DFT results

Compound & Case & Functional & Remark & Result \\
\hline
4H-silicon carbide & nearest-neighbor As_Si–S_C pair, most favourable atomic arrangement for each defect charge & r2SCAN & the pair may not be bound; not checked against measurements & (+1/+2) CTL above the VBM 1.04 eV; pressure dependence of the (+2/+1) level above EV, d(ET − EV)/dP 7 meV/GPa; rate of change with pressure of EC − ET for the (+2/+1) level -5 meV/GPa \\
β-silicon nitride & nearest-neighbor B_Si–O_N pair, 3-coordinate N site, mean N–Si bond length 1.74 Å, spin-only moments 1 μB (charge -1) and 0 μB (charge -2), charge -1 in a higher-lying local minimum & r2SCAN & one charge is never the lowest (negative U); the pair isn't bound at some charges; this method missed its lab check & (−2/−1) CTL above the VBM 3.55 eV; (−2/−1) CTL below the CBM 1.44 eV \\